Computed values

(100)-oriented Cr3Si-type Mo3Sn surface, Mo-terminated, with Mo2Sn beneath; r2SCAN meta-GGA; E_vac − EF: 4.0 eV
(100)-oriented Al1 Li2 Rh1 surface [F-43m], terminated by a half-occupied layer of LiAl, with LiRh beneath; r2SCAN meta-GGA; surface formation energy: 1.4 J/m^2